Computed values

| formula | symmetry | case | theory | result |
|---|---|---|---|---|
| BiAlO3 | I4/mcm | - | SevenNet-l3i5 (machine-learned potential) | formation energy per atom -2.06 eV per atom |
| Cs2FCl | R-3m | biaxial ε∥ = +2.4%, (0001) plane | GGA-PBEsol | energy relative to the unstrained structure 2.671 meV atom⁻¹; mean in-plane stress (negative in compression) 0.550 GPa |
| Cu2NBr | P-4m2 | - | PET-OMAD-S (machine-learned potential) | mean atomic volume 15.7 Å^3/atom |
| Ga4AlAs5 | Imm2 | uniaxial [100] strain of -0.75% | GFN1-xTB (tight binding) | mean atomic volume 23.5 Å^3/atom |
| Ag2InTaO5 | P4mm | - | CHGNet 0.3.0 (machine-learned potential) | elastic stiffness c11 55.07 GPa; elastic stiffness c12 243.0 GPa; elastic stiffness c13 55.13 GPa; elastic stiffness c33 81.10 GPa; elastic stiffness c44 -4.46 GPa |
| TaNb2C3 | Immm | in the TaNb2N3 lattice | GGA-PBE | mean density of states in a window of roughly ±0.2 eV centred on EF 0.320 states/eV per atom |
| cubic dicalcium germanide | - | - | GW (G0W0@PBE) | theoretical VBM–CBM gap 1.13 eV |
| orthorhombic perovskite barium metaplumbate | - | uniaxial [100] strain of -0.5% | PET-OMAD-S (machine-learned potential) | energy relative to the unstrained structure 0.177 meV atom⁻¹; uniaxial stress (tension positive) -0.710 GPa |